| crystal | space group | functional | result |
|---|---|---|---|
| Hg$_4$AsCl$_4$ | C2/m, No. 12 | r²SCAN+rVV10 | E$_f$ -0.62 eV/atom |
| Tl$_2$Cd$_3$(CN$_2$)$_4$ | P-3m1, No. 164 | r²SCAN+rVV10 | magnetic moment 0.00 μB per atom |